Calculations on CuMgPdO4 [Imma] with r²SCAN+U yield a Mg quadrupolar coupling magnitude of 1.36 MHz and a highest nuclear quadrupole resonance frequency of magnesium of 0.407 MHz. With DFT-r2SCAN, we obtain for CuInF6 [No. 148] an In quadrupolar coupling magnitude of 17.0 MHz, a highest nuclear quadrupole resonance frequency of indium of 2.83 MHz, an electric field gradient Vzz at F of 15.6 ×10²¹ V/m² and a F quadrupolar asymmetry parameter ηQ of 0.35. Calculations on Co2Ni2Ir5 [No. 12] with DFT-r2SCAN yield a Ni quadrupolar coupling magnitude of 3.69 MHz and a highest nuclear quadrupole resonance frequency of nickel of 1.97 MHz. With DFT-r2SCAN, we obtain for ZrTaCo [Fddd] a Ta quadrupolar coupling magnitude of 774 MHz, a highest nuclear quadrupole resonance frequency of tantalum of 155 MHz, an electric field gradient Vzz at Co of 2.09 ×10²¹ V/m², a Co quadrupolar asymmetry parameter ηQ of 0.04, a Co quadrupolar coupling magnitude of 21.2 MHz and a highest nuclear quadrupole resonance frequency of cobalt of 4.54 MHz.